formula & symmetry & system & functional & remark & calculated bandgap energy [eV] \\
\hline
MgCN2 & R-3m & -1.5% biaxial strain in the (11-20) plane & hybrid DFT (HSE06) & - & 5.22 \\
Ga6 O12 S1 Sr4 & I$\bar{4}$3m, no. 217 & lattice parameters set to Sr$_4$Al$_6$O$_{12}$S values & mBJ & - & 5.38 \\
Hf1 O4 Pb2 & I4/mmm, no. 139 & at 12 GPa & DFT (r2SCAN) & - & 2.16 \\
Al1 Cu1 S1 Se1 & C2, no. 5 & - & hybrid DFT (HSE06) & - & 2.67 \\
Li2CuBiS4 & I-42m & - & DFT (PBEsol) & - & 0.00 \\
Au2 Ni3 Zn3 & P$\bar{4}$m2, no. 115 & - & LDA+SOC & - & 0.00 \\
Ca1 Mg1 Rb2 Sb2 & P$\bar{4}$m2, no. 115 & - & hybrid DFT (HSE06) & - & 1.76 \\
Hg2ZnSb2 & P3m1 & -0.5% biaxial strain in the (0001) plane & hybrid DFT (HSE06) & - & 0.00 \\
Bi1 Cu1 S1 Si1 & R3m, no. 160 & - & DFT (PBEsol) & doubtful: the gap is so narrow that the bands may be crossed or inverted & 0.03 \\
Hf2 In1 Sc4 Tl1 & P4/mmm, no. 123 & - & HSE12s & - & 0.00 \\
Co5 Ir1 Mo2 & Amm2, no. 38 & - & HSE03 & - & 0.00 \\
In1 Mn1 P1 Sr1 & P4/nmm, no. 129 & - & DFT (PBEsol) & - & 0.00 \\